DFT results

Q: What does B3LYP-D4/C-PCM give for the first intermediate in the aqueous cleavage of the Si-O bond of SiF3-OSi(OH)3 (a cluster model of SiO2) by water (4 further explicit waters, in pure water, associative path; at this point: adduct)?
A: The Si-O bond distance (bond to the leaving group) is 1.629 angstrom.

Task: estimate the r2SCAN+rVV10//rev-vdW-DF2 result for the SiI2CH3 adsorbate on the Si/Ti-terminated Ti5Si3(0001) facet (remark: the same calculation in rev-vdW-DF2 missed its lab check; run without spin, with rev-vdW-DF2's change with spin added; the program warned about an electronic state).
Answer: reaction energy of formation from gaseous CH4, SiH4, HI and H2 -4.31 eV

Task: estimate the HSE result for H interstitial near the interfaces of HfO2 on SiO2 on Si(110) (0.1 Å into the Si from interface 1, the upper (110) face of Si against SiO2, bonded to 1 O at charge +1, bonded to 1 Si at charge -1) (remark: one site in one model; its rebonding leaves an atom further out short of a bond; this method missed its lab check).
Answer: isotropic Si-29 hyperfine coupling constant of the atom with the largest spin density, charge state 0 -240.1 MHz

Q: What does r2SCAN+rVV10 give for a freestanding (100)-oriented film of TiO2 in the α-PbO2 structure (Pbcn, 6 cation layers thick) (orientation given for a 4.5 × 5.5 × 4.9 Å bulk cell, each surface carrying 1 adsorbed H2O per 27 Å²) (remark: not checked against measurements)?
A: The surface stress fxx (x along the 4.88 Å cell edge, tensile > 0) is -3.29 N/m, the in-plane surface stress normal to the 4.88 Å lattice vector (positive = tensile) is -0.80 N/m and the magnitude of the shear component of the surface stress along the 4.88 Å axis is 0.29 N/m.

Q: What does GGA-PBEsol give for monoclinic Cu6Sn5 (space group #15) (η′-phase structure, axes b < c < a, β = 98°, in shear on (110) along [-110], other stresses relaxed)?
A: The τ_true(γ = 19.2%) is 6.21 GPa, the τ_true(γ = 21%) is 6.16 GPa and the τ_true(γ = 24.5%) is 3.95 GPa.

Task: estimate the r²SCAN result for an O atom (bonded to 2 In and 2 Zn at 1.95 to 2.26 Å) in amorphous phase of In-Ga-Zn-O with 2:1:3 cation stoichiometry (defect-free quenched configuration #3) (remark: such values missed their lab check; a learned potential made the glass).
Answer: ¹⁷O quadrupolar coupling constant C_Q -2.60 MHz and quadrupole asymmetry parameter η 0.88

Q: What does r2SCAN+rVV10 give for the reaction O-SnI3* + H2O → O-SnI2(OH)* + HI (co-reactant's ligand exchange; following O-H* + SnI4 → O-SnI3* + HI; the grafted Sn is bonded to two O of the surface; one surface proton has also moved) on hydroxylated wurtzite ZnO(0001) with 5.6 bridging OH/nm² (slab model with a 1.08 nm² lateral cell) (remark: the polar slab has an unscreened field)?
A: The change in zero-point energy on adsorption, before reaction is 0.12 eV.

Q: What does r2SCAN+rVV10 give for wurtzite AlN with Zn on 8.33% of the cation sites and Hf on 8.33% of the cation sites ((0001) film at -2% biaxial strain, one quasi-random Al40Zn4Hf4N48 cell, uniform polarization reversal through the layered hexagonal structure) (remark: not checked against measurements)?
A: The energy barrier for polarization reversal is 508.5 meV per formula unit, the relative energy of the reversed state (initial state = 0, dopants not redistributed) is 4.5 meV per formula unit and the ferroelectric polarization Ps along c, half of the total reversal 2P_s is 136.5 μC cm⁻².